Simulation summary

Calculations on Ge6LuMn6 in No. 191 with DFT-r2SCAN yield a permittivity at 633 nm (ε1) of 4.9 and a permittivity at 633 nm (ε2) of 25.
With DFT-r2SCAN, we obtain for CaLa6Zn5 in No. 65 a colour CIELAB (L*) of 83, a colour CIELAB (a*) of 1, a colour CIELAB (b*) of 0.00 and a colour CIELAB (C*) of 1.
Calculations on SrCa2RhO6 in P21/c with DFT-r2SCAN yield a net moment of 0.00 μB per atom.
With DFT-r2SCAN, we obtain for GaMnRuV in No. 216 a bulk modulus of 166 GPa.
With r²SCAN+rVV10, we obtain for ClGaP in No. 166 an energy above hull of 36 meV/atom, a cohesive energy of 3.43 eV/atom and a density of 3.19 g/cm³.
With DFT-r2SCAN, we obtain for S2Sc3Se2 in No. 12 (remark: metallic, and in good metals electrons carry most of the heat) an electronic thermal conductivity by Wiedemann Franz at 300 K of 22 W/(m K), a bulk over shear modulus of 1.42, a longitudinal sound speed of 5.59 km/s, a transverse sound speed of 3.37 km/s, a mean sound speed of 3.72 km/s, a Debye temperature of 397 K and a minimum lattice thermal conductivity of 0.88 W/(m K).
With DFT-r2SCAN, we obtain for Ag5MgY4 in No. 123 an elastic constant (C11) of 97.1 GPa, an elastic constant (C12) of 54.5 GPa, an elastic constant (C13) of 55.6 GPa, an elastic constant (C33) of 108 GPa, an elastic constant (C44) of 29.5 GPa and an elastic constant (C66) of 38.3 GPa.
With DFT-r2SCAN, we obtain for Y2InSi2 in Pbam a wavelength (dip in reflectance) of 470 nm and a reflectance (dip in reflectance) of 51 %.
Calculations on C16 FeZr2 with DFT-r2SCAN yield a shear modulus of 18.5 GPa, a Young's modulus of 52.3 GPa, a Poisson ratio of 0.41, a density of 6.94 g/cm³, a hydrostatic bulk modulus of 101 GPa and a universal anisotropy index of 0.51.
With DFT-r2SCAN, we obtain for AcK2O5Rh in No. 71 a plasma frequency of 1.51 eV, a rms Fermi velocity of 3.15 ×10⁵ m/s, a resistivity times mean free path of 69.9 ×10⁻¹⁶ Ω m², a lowest plasma frequency of 0.09 eV, a highest plasma frequency of 2.60 eV and a resistivity times mean free path along best axis of 23.6 ×10⁻¹⁶ Ω m².
With r²SCAN+rVV10, we obtain for ordered SnI0.5Cl1.5 in No. 12 an electron density of states mass of 0.66 m_e, an effective density of conduction states at 300 K of 1.4e+19 per cm³, a distance to the next conduction band of 0.61 eV, a hole mass of 2.9 m_e, a hole density of states mass of 4.7 m_e and an effective density of valence states at 300 K of 2.6e+20 per cm³.
Calculations on Ti4NbN4 in I4/m with DFT-r2SCAN yield an elastic constant (C16) of 26.1 GPa.
With r²SCAN+rVV10, we obtain for Ba2GeK4P4 in No. 9 a field gradient Vzz (Ge) of -2.21 ×10²¹ V/m², a field gradient's asymmetry (Ge) of 0.70, a quadrupole coupling size (Ge) of 10.5 MHz and a highest NQR line (Ge) of 1.68 MHz.
With r²SCAN+rVV10 shifted to the HSE06 gap, we obtain for NaSbSn3Te5 in No. 160 a computed onset above band gap of 0.19 eV, an onset of direct absorption at 10 per μm of 1.18 eV, a direct absorption at 589 nm of 93 per μm and an efficiency of an ideal solar cell 0.5 μm thick by direct absorption of 4.6 %.
Calculations on Cl4FeK in No. 52 with r²SCAN+U+rVV10 yield a largest spin moment within a sphere of 3.91 μB and a best other order less best altermagnet of -1.3 meV per magnetic atom.
Calculations on Ca5Cu2Ir2O12 in No. 1 with DFT-r2SCAN yield a mean electron mass of 6.00 electron masses.
With DFT-r2SCAN, we obtain for As2BaIrMn in No. 119 a volume of 21.6 Å³ per atom.
Calculations on MgPa2Rb2Se6 in No. 12 with r²SCAN+rVV10 yield a volume of 32.7 Å³ per atom.
With DFT-r2SCAN, we obtain for InPt2Y in No. 194 a nearest neighbours (Pt–In) of 2.75 Å and a nearest neighbours (Y–Pt) of 2.99 Å.
Calculations on CoLa3Sn in No. 2 with DFT-r2SCAN yield an elastic constant (C45) of -1.9 GPa, an elastic constant (C46) of 1.0 GPa and an elastic constant (C56) of 1.6 GPa.
Calculations on Al2CuFePt2Ti2 in No. 115 with DFT-r2SCAN yield an electrons per atom (filled shells, Ti 3d) of 2.9, a band centre from the Fermi level (filled shells, Ti 3d) of -2.57 eV, an electrons per atom (filled shells, Fe 3d) of 6.9, a band centre from the Fermi level (filled shells, Fe 3d) of -1.94 eV, an electrons per atom (filled shells, Pt 5d) of 8.9 and a band centre from the Fermi level (filled shells, Pt 5d) of -4.63 eV.
Calculations on As4Na4Sr3 in No. 71 with r²SCAN+rVV10 yield a distance to the next valence band of 0.22 eV.
With DFT-r2SCAN, we obtain for BaCaAu4 in P6/mmm a bulk modulus of 61 GPa.
Calculations on B-type Dy2O7Si2 with DFT-r2SCAN yield an elastic constant (C11) of 255 GPa, an elastic constant (C12) of 85.0 GPa, an elastic constant (C13) of 114 GPa, an elastic constant (C22) of 279 GPa, an elastic constant (C23) of 69.5 GPa and an elastic constant (C33) of 223 GPa.